DFT results

orthorhombic RhVAs (Pnma) | r²SCAN | centre of the filled Rh d states -3.32 eV
Ta2ReRh (Fm-3m) | r²SCAN | centre of the filled Rh d states -3.77 eV